Computed values

At the transition-state theory on optB88-vdW//r2SCAN+rVV10 level, the reaction [C4H9S]* + Ru(dmbd)(CO)3 → [C4H9S]Ru(dmbd)(CO)2* + CO (Ru(dmbd)(CO)3 = tricarbonyl(2,3-dimethylbutadiene)ruthenium) at a full inhibitor layer of butanethiol (bound by BuSH → C4H9S* + ½ H2; 5.6 per nm²) on bare TiN(100) (1.78 nm² cell, gas at 10 Pa) (remark: not checked against measurements; from a constrained structure, not a true saddle; the reference layer relaxed to a lower form; with estimated vibrations) shows a log10 γ (γ = reaction probability per collision) at 250 °C of -52.4.